NbN (P63mc) by r²SCAN (remark: doubtful) -> energy per atom referenced to form 1 in space group P63/mmc 188.7 meV atom⁻¹